Task: estimate the r2SCAN with HSE06 band edges result for Pd on Ba's site in BaPdTeO6 [P312] (remark: further charges may be stable).
Answer: (0/1−) thermodynamic transition level above the valence band edge 2.38 eV, (0/1−) thermodynamic transition level below the conduction band edge 0.94 eV, (1−/2−) thermodynamic transition level above the valence band edge 2.99 eV and (1−/2−) thermodynamic transition level below the conduction band edge 0.33 eV